First-principles data

With DFT-r2SCAN, we obtain for tetragonal TiTa2Ir (space group P42/mmc) an electrons per atom (filled shells, Ti 3d) of 2.9, a band centre from the Fermi level (filled shells, Ti 3d) of -1.63 eV, an electrons per atom (filled shells, Ta 5d) of 4.1, a band centre from the Fermi level (filled shells, Ta 5d) of -2.38 eV, an electrons per atom (filled shells, Ir 5d) of 7.8 and a band centre from the Fermi level (filled shells, Ir 5d) of -3.46 eV.
With r²SCAN+rVV10, we obtain for ZrGeF6 (space group Cmme) an electrons per atom (filled shells, F 2p) of 5.5 and a band centre from the valence band top (filled shells, F 2p) of -3.54 eV.
With r²SCAN+rVV10, we obtain for monoclinic Ba2InBiAs (space group P21/m) a magnetisation of 0.025 T and a spin polarisation at Fermi level of -3 %.
Calculations on trigonal LiAgRuBr6 (space group P-31c) with r²SCAN+rVV10 yield a mean Bader basin volume (Li) of 3.6 Å³, a mean Bader basin volume (Ag) of 19.3 Å³, a mean Bader basin volume (Ru) of 14.2 Å³ and a mean Bader basin volume (Br) of 31.1 Å³.
Calculations on CaCu8As4 (space group I4/m) with DFT-r2SCAN yield a quadrupole coupling size (As) of 29.1 MHz and a highest NQR line (As) of 14.6 MHz.
With r²SCAN+U+rVV10 shifted to the HSE06 gap, we obtain for KHg2MnBr8 (space group P-1) a refractive index at long wavelengths of 2.19, an electronic permittivity of 4.81, a refractive index at 589 nm of 2.13, a birefringence at long wavelengths of 0.316, a birefringence at 589 nm of 0.627 and an onset of direct absorption at 1 per μm of 1.41 eV.
With r²SCAN+U, we obtain for tetragonal K3Mn2Cl2F5 (space group I4/mmm) a mean Bader charge (K) of 0.88 e, a mean Bader charge (Mn) of 1.61 e, a mean Bader charge (Cl) of -0.80 e and a mean Bader charge (F) of -0.85 e.
With DFT-r2SCAN, we obtain for LaMg6Ni6 (space group Immm) a nearest neighbours (Ni–Ni) of 2.56 Å, a nearest neighbours (Mg–Ni) of 2.60 Å and a nearest neighbours (La–Mg) of 2.98 Å.